Calculated properties

RaO [P63mc] by GAM => computed minimum direct energy gap 1.578 eV
PbCd4Te5 [Imm2] by DFT-PBEsol => computed minimum direct energy gap 1.374 eV
Y2Si2O7 [Fd-3m] by B3LYP => computed minimum direct energy gap 7.196 eV
BaCdAsF [P4/nmm], +1.5% strain along [001], no Poisson relaxation by DD-RSH-CAM => computed minimum direct energy gap 1.950 eV
KAuS2 [Cmcm] by PBE0 => computed minimum direct energy gap 3.059 eV
Mg4ZnCdO6 [C2] by DFT-HSE06 => computed minimum direct energy gap 3.984 eV, direction-averaged hole mass m_h (harmonic mean) 0.890 m₀
Pb4SSeTe2 [Imma], +3% shear strain between [010] and [001] by DFT-PBEsol => computed minimum direct energy gap 0.250 eV
AgNa2Cl3 [P-3m1] by PBEsol0 => computed minimum direct energy gap 5.012 eV